DFT results

Compound; System; Theory; Minimum Co–Si interatomic distance in charge state -1 [Å]
beta-MoSi2; Co in an interstitial position; HSE06; 2.01